DFT results

DFT (r2SCAN) gives NaAuBaTeSe in No. 3 a shortest bond length from Na to its first coordination sphere of 3.034 Å and a first-shell Na bond distance (max.) of 3.332 Å.